First-principles data

trigonal barium silicide (P-3m1) was studied in r²SCAN, where its magnetization M equals 0.00 μ_B/atom.
TiVO3 (R-3) was studied in r2SCAN+U, where its magnetization M equals 0.00 μ_B/atom.